Calculated properties

the aqueous cleavage of the Ga-As bond of Ga(OH)2(H2O)-AsH2 (a cluster model of GaAs) by H3PO4, 6 further explicit waters, etchant at 1 mol/L, a path on which the metal first binds the new group
functional: r²SCAN-D4/SMD//B3LYP-D4
remark: this method missed its lab check; the metal has fewer neighbors than in many solids, so may react far more easily than its film; the metal may hold too few waters; ωB97M-V's barriers on metals are below measured ones
effective activation Gibbs energy at 25 °C (maximum rise above the lowest preceding minimum, reactants included): 67.1 kJ/mol
log10 of the pseudo-first-order Eyring rate constant per bond in s⁻¹ at 25 °C and 1 mol/L etchant: 1.0

aqueous cleavage of the Hf-N bond of Hf(NH2)3-NHHf(NH2)3 (a cluster model of a nitrogen-rich nitride of Hf) by HCl, 3 further explicit waters, etchant at 1 mol/L, its parts already together, a path on which the metal first binds the new group
functional: LC-ωPBE-D3(BJ)/SMD//B3LYP-D4
remark: this method missed its lab check; rough, as its top isn't a saddle; the metal has fewer neighbors than in many solids, so may react far more easily than its film; the metal may hold too few waters; ωB97M-V's barriers on metals are below measured ones; forms with a further bridge, which can be much lower, were left out
effective activation Gibbs energy at 25 °C (maximum rise above the lowest preceding minimum, reactants included): 61.6 kJ/mol
log10 of the pseudo-first-order Eyring rate constant per bond in s⁻¹ at 25 °C and 1 mol/L preassociated etchant: 2.0

the aqueous cleavage of the Si-N bond of SiF3-N(SiH3)2 (a cluster model of silicon nitride) by HF2⁻ with NH4⁺, 3 further explicit waters, etchant at 1 mol/L, its parts already together, associative path
functional: ωB97M-V/C-PCM//B3LYP-D4
remark: this method missed its lab check; rough, as its top isn't a saddle; ωB97M-V's Si-N barriers are far below those from measured etch rates
effective activation Gibbs energy at 25 °C (maximum rise above the lowest preceding minimum, reactants included): 35.2 kJ/mol
log10 of the pseudo-first-order Eyring rate constant per bond in s⁻¹ at 25 °C and 1 mol/L preassociated etchant: 6.6

aqueous-phase acid hydrolysis by H3O⁺ of the Si–O linkage in titanium silicate modeled as the cluster Si(OH)3-OTi(OH)3, 3 further explicit waters, etchant at 1 mol/L, associative path
functional: ωB97M-V/C-PCM//B3LYP-D4
remark: this method missed its lab check; the metal has fewer neighbors than in many solids, so may react far more easily than its film; the metal may hold too few waters; forms with a further bridge, which can be much lower, were left out
effective activation Gibbs energy at 25 °C (maximum rise above the lowest preceding minimum, reactants included): 73.2 kJ/mol
log10 of the pseudo-first-order Eyring rate constant per bond in s⁻¹ at 25 °C and 1 mol/L etchant: 0.0